| Compound | Space group | System | Theory | Remark | Result |
|---|---|---|---|---|---|
| tetragonal Ca4BiAsO | I4mm | - | r2SCAN | - | square of the largest thickness-shear coupling factor k 1.8 %; thin-film piezo coefficient e31f (max.) 0.26 C m⁻²; highest figure of merit for piezoelectric energy harvesting 0.42 GPa |
| rhombohedral RbBe2(BO3)F2 | R-3c | hole-type charge carriers | HSE06 + spin-orbit coupling | - | maximum power factor divided by relaxation time at 300 K 15 ×10¹⁰ W/(m K² s); maximum power factor divided by relaxation time at 600 K 23 ×10¹⁰ W/(m K² s); maximum power factor divided by relaxation time at 900 K 26 ×10¹⁰ W/(m K² s) |
| monoclinic Sn(NH2)2F2 | C2/m | - | HSE06 | - | clamped-ion dielectric permittivity ε(∞) 2.68; RI 1.64; birefringence δ 0.169; reflectivity below the band gap 0.058; optical polarizability 7.10 Å³ per formula unit |
| Al2SnO4 | Ama2 | - | r2SCAN | signs depend on the cell's orientation | piezoelectric coefficient e15 0.59 C m⁻²; piezoelectric coefficient e24 0.71 C m⁻²; piezoelectric coefficient e31 0.60 C m⁻²; piezoelectric coefficient e32 0.84 C m⁻²; piezoelectric coefficient e33 0.38 C m⁻² |
| Ge5SeS4 | C2/m | electrons | r2SCAN + spin-orbit coupling | The undoped crystal's own electrons and holes change the coefficient by 10 μV/K or more up to 10¹⁹ per cm³ at 300 K, up to 10¹⁹ at 600 K and up to 10²⁰ at 900 K, and the second set's often at heavier doping and lower temperature too. Those values, of which some even have their sign reversed, hang on the gap, and on giving electrons and holes the same relaxation time. r2SCAN usually makes a gap too narrow. HSE06 gives these bands a gap of 0.14 eV | thermoelectric power at 900 K and a carrier density of 1e+18 cm⁻³ 35 uV/K; thermoelectric power at 900 K and a carrier density of 1e+19 cm⁻³ -5 uV/K; thermoelectric power at 900 K and a carrier density of 1e+20 cm⁻³ -188 uV/K; thermoelectric power at 900 K and a carrier density of 1e+21 cm⁻³ -119 uV/K |
| cubic BaPtSi | P213 | - | r2SCAN | - | high-energy cut-off of the phonon spectrum 45 meV |
| tetragonal CuMg2AlSe4 | I-42m | electrons as charge carriers | HSE06 + spin-orbit coupling | - | thermoelectric power at 600 K and a carrier density of 1e+18 cm⁻³ -369 uV/K; thermoelectric power at 600 K and a carrier density of 1e+19 cm⁻³ -183 uV/K; thermoelectric power at 600 K and a carrier density of 1e+20 cm⁻³ -57 uV/K |
| D88 Ti5Si3 | - | - | r2SCAN | - | titanium phonon band centre 240 1/cm; silicon phonon band centre 316 1/cm |
| triclinic ZnIn2Te2S2 | P1 | calculated at 300 K | r2SCAN+rVV10 | - | third- to second-order force ratio F_3/F_2 in percent at classical thermal displacements 20; % of heat-carrying phonon scattering from 4ph processes 11; tunnelling contribution as a percentage of thermal conductivity 1 |
| Ca3GeS4 | Pmm2 | - | r2SCAN | signs depend on the cell's orientation | lattice contribution to the linear electro-optic coefficient r51 136 pm/V; lattice contribution to the linear electro-optic coefficient r33 5.90 pm/V; lattice contribution to the linear electro-optic coefficient r13 -0.41 pm/V; lattice contribution to the linear electro-optic coefficient r42 3.12 pm/V; lattice contribution to the linear electro-optic coefficient r23 0.03 pm/V |
| orthorhombic C6H6AgClO4 | Cmcm | - | r2SCAN+rVV10 | without LO-TO splitting | maximum zone-center phonon frequency (no LO-TO splitting) 3200 1/cm |
| orthorhombic Ca2Sn | Pnma | - | r2SCAN | - | average ħω_LO 20 meV |
| orthorhombic CaCl2·2H2O | Pbcn | hole-type charge carriers | r2SCAN + spin-orbit coupling | - | thermoelectric power at 300 K and a carrier density of 1e+18 cm⁻³ 781 uV/K; thermoelectric power at 300 K and a carrier density of 1e+19 cm⁻³ 583 uV/K; thermoelectric power at 300 K and a carrier density of 1e+20 cm⁻³ 384 uV/K; thermoelectric power at 300 K and a carrier density of 1e+21 cm⁻³ 189 uV/K |
| cubic PdAs2 | Pa-3 | electrons as charge carriers | r2SCAN + spin-orbit coupling | The undoped crystal's own electrons and holes change the coefficient by 10 μV/K or more up to 10²¹ per cm³ at 300 K, up to 10²¹ at 600 K and up to 10²¹ at 900 K, and the second set's often at heavier doping and lower temperature too. Those values, of which some even have their sign reversed, hang on the overlap, and on giving electrons and holes the same relaxation time. r2SCAN can close a real gap. HSE06 gives these bands no gap | maximum power factor divided by relaxation time at 300 K 3.3 ×10¹⁰ W/(m K² s); maximum power factor divided by relaxation time at 600 K 8.3 ×10¹⁰ W/(m K² s); maximum power factor divided by relaxation time at 900 K 9.5 ×10¹⁰ W/(m K² s) |
| triclinic MgGaAlTeSe3 | P1 | calculated at 600 K | r2SCAN+rVV10 | - | lattice contribution to the thermal conductivity parallel to a 2.7 W m⁻¹ K⁻¹; phonon thermal conductivity along b 2.8 W m⁻¹ K⁻¹; κ_L,c 3.6 W m⁻¹ K⁻¹ |
| hexagonal antiperovskite Ba3SbN | - | electrons as charge carriers | r2SCAN + spin-orbit coupling | The undoped crystal's own electrons and holes change the coefficient by 10 μV/K or more up to 10¹⁸ per cm³ at 900 K, and the second set's often at heavier doping and lower temperature too. Those values hang on the gap, and on giving electrons and holes the same relaxation time. r2SCAN usually makes a gap too narrow. HSE06 gives these bands a gap of 1.30 eV | thermoelectric power at 300 K and a carrier density of 1e+18 cm⁻³ -444 uV/K; thermoelectric power at 300 K and a carrier density of 1e+19 cm⁻³ -254 uV/K; thermoelectric power at 300 K and a carrier density of 1e+20 cm⁻³ -101 uV/K; thermoelectric power at 300 K and a carrier density of 1e+21 cm⁻³ -43 uV/K |